## ScPb₂SbO₆ (#123)
DFT (PBE) results
heat of formation: -1.77 eV per atom

## cobalt ferrite (CoFe₂O₄) (#227), at p = 10 GPa
optB86b-vdW results
density of states within about 0.4 eV of the Fermi energy: 0.783 states/eV per atom
spin polarization ratio near the Fermi energy: -86.57 %
largest on-site spin moment: 2.211 μB